Calculated properties

A surface Si atom (bonded to 3 N, and to O of the adsorbate; 1.4 Å below the adsorbate-free surface's top heavy atom) beside reacted CF3COOH (split into C2F3O2 (on Si) and H (on N)) on a-Si$_{3}$N$_{4}$ surface at coverages of 4.3 nm⁻² for NH$_{2}$ and 4.3 nm⁻² for NH (coverage 0.86 per nm²) was studied in r2SCAN ΔSCF on r2SCAN+rVV10 geometries (remark: its lab check passed, but had no case like this; one small patch, and a learned potential made the glass; the surface is metastable, as it has a lower form; other products may be lower), where its core-level Si 2p3/2 binding energy (from the vacuum level of the adsorbate-free surface, calibrated to one measured line) equals 106.36 eV, its core-level Si 2p3/2 binding-energy shift (relative to the substrate's own line) equals 1.13 eV, its initial-state part of the Si 2p3/2 shift (relative to the substrate's own line) equals 0.71 eV and its final-state (screening) part of the Si 2p3/2 shift (relative to the substrate's own line) equals 0.42 eV. A Si atom (in SiH3; bonded to 3 H, and to Si of the surface) of reacted SiH4 (split into SiH3 (on Si) and H (on Si)) on bare Si(100) p(2×2) surface with tilted dimers (coverage 0.85 per nm²) was studied in PBEsol ΔSCF on r2SCAN+rVV10 geometries (remark: its lab check passed, but had no case like this; other products may be lower), where its core-level Si 2p3/2 binding energy (from the vacuum level of the adsorbate-free surface, calibrated to one measured line) equals 105.20 eV and its core-level Si 2p3/2 binding-energy shift (relative to the substrate's own line) equals 0.86 eV.